Relaxed structures from a DFT study of Al(N(CH3)2)3 adsorbed on Al-terminated RuAl(100) precovered with 1.9 tmm per nm²

They can include metastable forms and reference structures, such as a clean host or a free molecule. Learned potentials proposed many of the starting structures, and made any amorphous part.

A slab (Al73C18H36N3Ru54), relaxed in rev-vdW-DF2 with the first 72 atoms held:
184
Lattice="12.6974 0 0 0 12.6974 0 0 0 32.5" pbc="T T F"
Al 0 0 6
Al 4.233 0 6
Al 8.465 0 6
Al 2.116 2.116 6
Al 6.349 2.116 6
Al 10.581 2.116 6
Al 0 4.233 6
Al 4.233 4.233 6
Al 8.465 4.233 6
Al 2.116 6.349 6
Al 6.349 6.349 6
Al 10.581 6.349 6
Al 0 8.465 6
Al 4.233 8.465 6
Al 8.465 8.465 6
Al 2.116 10.581 6
Al 6.349 10.581 6
Al 10.581 10.581 6
Ru 2.116 0 7.496
Ru 6.349 0 7.496
Ru 10.581 0 7.496
Ru 0 2.116 7.496
Ru 4.233 2.116 7.496
Ru 8.465 2.116 7.496
Ru 2.116 4.233 7.496
Ru 6.349 4.233 7.496
Ru 10.581 4.233 7.496
Ru 0 6.349 7.496
Ru 4.233 6.349 7.496
Ru 8.465 6.349 7.496
Ru 2.116 8.465 7.496
Ru 6.349 8.465 7.496
Ru 10.581 8.465 7.496
Ru 0 10.581 7.496
Ru 4.233 10.581 7.496
Ru 8.465 10.581 7.496
Al 0 0 8.993
Al 4.233 0 8.993
Al 8.465 0 8.993
Al 2.116 2.116 8.993
Al 6.349 2.116 8.993
Al 10.581 2.116 8.993
Al 0 4.233 8.993
Al 4.233 4.233 8.993
Al 8.465 4.233 8.993
Al 2.116 6.349 8.993
Al 6.349 6.349 8.993
Al 10.581 6.349 8.993
Al 0 8.465 8.993
Al 4.233 8.465 8.993
Al 8.465 8.465 8.993
Al 2.116 10.581 8.993
Al 6.349 10.581 8.993
Al 10.581 10.581 8.993
Ru 2.116 0 10.489
Ru 6.349 0 10.489
Ru 10.581 0 10.489
Ru 0 2.116 10.489
Ru 4.233 2.116 10.489
Ru 8.465 2.116 10.489
Ru 2.116 4.233 10.489
Ru 6.349 4.233 10.489
Ru 10.581 4.233 10.489
Ru 0 6.349 10.489
Ru 4.233 6.349 10.489
Ru 8.465 6.349 10.489
Ru 2.116 8.465 10.489
Ru 6.349 8.465 10.489
Ru 10.581 8.465 10.489
Ru 0 10.581 10.489
Ru 4.233 10.581 10.489
Ru 8.465 10.581 10.489
Al 2.117 6.347 11.943
Al 8.465 8.465 11.935
Al 2.116 10.589 11.949
Al 4.249 0.008 11.967
Al 8.465 0.011 11.967
Al 12.68 0.008 11.967
Al 2.116 2.098 11.957
Al 6.344 2.126 11.993
Al 10.586 2.125 11.993
Al 4.26 4.236 11.982
Al 8.465 4.223 11.992
Al 12.67 4.235 11.982
Al 6.359 6.32 11.975
Al 10.571 6.32 11.975
Al 0.015 8.462 11.955
Al 4.218 8.462 11.955
Al 6.354 10.598 11.969
Al 10.576 10.598 11.97
Ru 2.117 4.197 13.431
Ru 6.308 8.462 13.43
Ru 10.622 8.461 13.43
Ru 2.116 0.006 13.479
Ru 8.465 2.121 13.533
Ru 8.465 6.337 13.502
Ru 12.652 6.35 13.523
Ru 4.278 6.35 13.525
Ru 2.116 8.478 13.454
Ru 4.271 10.559 13.533
Ru 8.465 10.591 13.51
Ru 12.658 10.559 13.535
Ru 0.022 2.153 13.551
Ru 4.21 2.153 13.551
Ru 6.301 4.284 13.65
Ru 10.63 4.283 13.649
Ru 6.356 12.657 13.572
Ru 10.574 12.655 13.573
Al 2.116 6.344 14.64
Al 8.465 8.461 14.63
Al 2.116 10.588 14.71
Al 0.01 12.69 14.749
Al 4.222 12.69 14.748
Al 6.327 2.115 14.782
Al 10.602 2.114 14.781
Al 8.465 4.253 14.802
Al 8.465 12.684 14.808
Al 2.117 2.069 14.933
Al 0.08 8.444 14.91
Al 4.153 8.445 14.91
Al 0.132 4.283 15.019
Al 4.103 4.284 15.02
Al 6.375 6.485 15.017
Al 10.556 6.482 15.016
Al 6.376 10.445 15
Al 10.552 10.441 15.004
C 4.243 8.476 17.043
C 12.684 8.47 17.041
C 10.565 9.742 17.039
C 6.355 9.76 17.038
C 2.118 2.182 17.061
C 0.845 4.3 17.06
C 3.392 4.299 17.061
C 6.362 7.209 17.051
C 10.572 7.19 17.051
C 5.666 8.482 17.135
C 11.261 8.467 17.135
C 2.119 3.607 17.154
H 0.495 9.393 17.345
H 3.728 9.395 17.347
H 1.201 1.674 17.383
H 3.034 1.673 17.383
H 0.886 5.355 17.368
H 3.353 5.354 17.37
H 9.523 7.222 17.373
H 7.414 7.252 17.367
H 0.502 7.562 17.373
H 3.734 7.564 17.374
H 7.403 9.729 17.363
H 9.515 9.703 17.359
H 0.035 3.775 17.587
H 4.203 3.773 17.588
H 5.832 6.4 17.577
H 11.109 6.382 17.571
H 5.817 10.569 17.557
H 11.096 10.551 17.565
H 8.43 8.542 19.198
H 7.633 5.755 19.264
H 7.174 4.043 19.457
H 8.894 4.514 19.518
C 7.87 4.832 19.812
H 9.383 7.377 20.157
C 8.779 8.294 20.222
H 6.449 9.631 20.265
H 9.452 9.118 20.537
N 7.668 8.127 21.139
N 7.756 5.038 21.244
C 6.871 9.336 21.248
H 7.472 10.193 21.615
H 7.347 3.007 21.739
H 9.07 3.459 21.784
H 6.03 9.192 21.942
C 8.047 3.83 21.993
Al 7.302 6.6 21.99
H 7.973 4.011 23.075
H 5.556 4.757 23.376
N 6.486 6.642 23.579
C 5.636 5.585 24.095
H 7.252 8.538 24.099
H 4.609 5.953 24.296
C 6.591 7.758 24.501
H 5.603 8.221 24.704
H 6.023 5.171 25.048
H 7.004 7.438 25.479

A slab (Al73C18H36N3Ru54), relaxed in rev-vdW-DF2 with the first 72 atoms held:
184
Lattice="12.6974 0 0 0 12.6974 0 0 0 32.5" pbc="T T F"
Al 0 0 6
Al 4.233 0 6
Al 8.465 0 6
Al 2.116 2.116 6
Al 6.349 2.116 6
Al 10.581 2.116 6
Al 0 4.233 6
Al 4.233 4.233 6
Al 8.465 4.233 6
Al 2.116 6.349 6
Al 6.349 6.349 6
Al 10.581 6.349 6
Al 0 8.465 6
Al 4.233 8.465 6
Al 8.465 8.465 6
Al 2.116 10.581 6
Al 6.349 10.581 6
Al 10.581 10.581 6
Ru 2.116 0 7.496
Ru 6.349 0 7.496
Ru 10.581 0 7.496
Ru 0 2.116 7.496
Ru 4.233 2.116 7.496
Ru 8.465 2.116 7.496
Ru 2.116 4.233 7.496
Ru 6.349 4.233 7.496
Ru 10.581 4.233 7.496
Ru 0 6.349 7.496
Ru 4.233 6.349 7.496
Ru 8.465 6.349 7.496
Ru 2.116 8.465 7.496
Ru 6.349 8.465 7.496
Ru 10.581 8.465 7.496
Ru 0 10.581 7.496
Ru 4.233 10.581 7.496
Ru 8.465 10.581 7.496
Al 0 0 8.993
Al 4.233 0 8.993
Al 8.465 0 8.993
Al 2.116 2.116 8.993
Al 6.349 2.116 8.993
Al 10.581 2.116 8.993
Al 0 4.233 8.993
Al 4.233 4.233 8.993
Al 8.465 4.233 8.993
Al 2.116 6.349 8.993
Al 6.349 6.349 8.993
Al 10.581 6.349 8.993
Al 0 8.465 8.993
Al 4.233 8.465 8.993
Al 8.465 8.465 8.993
Al 2.116 10.581 8.993
Al 6.349 10.581 8.993
Al 10.581 10.581 8.993
Ru 2.116 0 10.489
Ru 6.349 0 10.489
Ru 10.581 0 10.489
Ru 0 2.116 10.489
Ru 4.233 2.116 10.489
Ru 8.465 2.116 10.489
Ru 2.116 4.233 10.489
Ru 6.349 4.233 10.489
Ru 10.581 4.233 10.489
Ru 0 6.349 10.489
Ru 4.233 6.349 10.489
Ru 8.465 6.349 10.489
Ru 2.116 8.465 10.489
Ru 6.349 8.465 10.489
Ru 10.581 8.465 10.489
Ru 0 10.581 10.489
Ru 4.233 10.581 10.489
Ru 8.465 10.581 10.489
Al 2.115 6.347 11.942
Al 8.466 8.465 11.933
Al 2.115 10.588 11.948
Al 4.249 0.009 11.965
Al 8.465 0.012 11.966
Al 12.68 0.008 11.966
Al 2.116 2.097 11.957
Al 6.344 2.126 11.992
Al 10.585 2.126 11.992
Al 4.26 4.236 11.981
Al 8.465 4.223 11.991
Al 12.67 4.236 11.982
Al 6.359 6.318 11.973
Al 10.571 6.32 11.975
Al 0.015 8.462 11.954
Al 4.215 8.462 11.953
Al 6.353 10.598 11.968
Al 10.577 10.598 11.968
Ru 2.116 4.198 13.429
Ru 6.308 8.459 13.423
Ru 10.622 8.461 13.429
Ru 2.116 0.005 13.478
Ru 8.465 2.121 13.532
Ru 4.21 2.153 13.55
Ru 8.465 6.337 13.5
Ru 12.65 6.35 13.524
Ru 4.278 6.35 13.522
Ru 2.115 8.478 13.455
Ru 4.269 10.559 13.529
Ru 8.466 10.591 13.506
Ru 12.657 10.558 13.534
Ru 0.022 2.153 13.551
Ru 6.3 4.283 13.648
Ru 10.63 4.284 13.649
Ru 6.356 12.657 13.57
Ru 10.574 12.656 13.572
Al 2.116 6.344 14.638
Al 8.464 8.461 14.627
Al 2.116 10.588 14.71
Al 0.01 12.69 14.748
Al 4.222 12.689 14.747
Al 6.327 2.114 14.78
Al 10.602 2.115 14.779
Al 8.465 4.253 14.799
Al 8.464 12.683 14.805
Al 2.116 2.068 14.932
Al 0.077 8.444 14.911
Al 4.153 8.446 14.906
Al 0.131 4.283 15.019
Al 4.101 4.284 15.018
Al 6.375 6.482 15.014
Al 10.552 6.485 15.019
Al 6.377 10.443 14.988
Al 10.551 10.442 15.004
C 6.356 7.196 17.048
C 4.248 8.481 17.039
C 12.68 8.47 17.041
C 6.369 9.745 17.011
C 10.566 9.751 17.043
C 2.119 2.182 17.06
C 0.844 4.299 17.058
C 3.39 4.3 17.058
C 10.561 7.201 17.057
C 5.67 8.475 17.123
C 11.257 8.474 17.139
C 2.118 3.607 17.152
H 0.497 9.389 17.345
H 3.743 9.409 17.333
H 7.42 9.701 17.325
H 1.203 1.672 17.382
H 3.035 1.673 17.38
H 0.883 5.353 17.365
H 3.35 5.355 17.364
H 7.404 7.23 17.374
H 9.511 7.241 17.378
H 0.494 7.559 17.371
H 3.728 7.578 17.377
H 9.518 9.717 17.368
H 5.848 10.56 17.538
H 0.034 3.772 17.585
H 4.202 3.775 17.584
H 5.815 6.392 17.57
H 11.094 6.391 17.579
H 11.103 10.56 17.561
H 8.126 10.141 19.551
H 8.353 8.409 19.909
H 5.59 9.83 19.865
H 5.907 8.112 20.192
C 8.244 9.41 20.377
C 5.864 9.114 20.665
H 9.188 9.644 20.892
N 7.125 9.455 21.299
H 5.048 9.103 21.402
H 5.121 11.596 22.003
H 9.303 7.965 22.766
Al 7.254 9.961 23.008
C 4.885 11.56 23.076
H 3.863 11.144 23.185
H 10.684 8.92 23.373
H 4.849 12.604 23.447
C 9.667 8.553 23.621
N 5.868 10.772 23.796
N 8.758 9.645 23.922
H 9.773 7.864 24.482
H 10.211 10.863 24.879
C 9.205 10.431 25.056
C 5.59 10.721 25.219
H 8.515 11.264 25.253
H 4.592 10.284 25.423
H 6.336 10.105 25.742
H 5.6 11.731 25.678
H 9.275 9.821 25.98
